Computed values

In2SeS (space group #8) by r2SCAN+D3(BJ) (remark: doubtful: it includes the strain energy of another functional's geometry) -> energy measured from that of the Cm ordering with an unlike-pair fraction of 39% 2.099 meV atom⁻¹